DFT results

Compound; Case; Functional; Remark; Change in s-orbital occupation in the atomic sphere relative to the same atom in the defect-free structure
a-InGaZnO₄ cooled at a rate of 270 × 10¹² K/s; "In atom (with a share of the trapped electrons; neighbours O at 2.10, 2.17, 2.20 and 2.34 Å; nearest metal In at 2.80 Å; 3.9 Å from the defect) at interstitial H (charge -1; as a hydroxyl; nearest metals Zn at 2.5 Å, In at 2.7 Å, Ga at 2.9 Å, In at 3.0 Å and In at 3.0 Å)"; DFT-r2SCAN; "a learned potential made the glass; it may ionize in a larger cell; metals trap two of the electrons, and in HSE06 such forms are almost never as stable as charge +1"; 0.13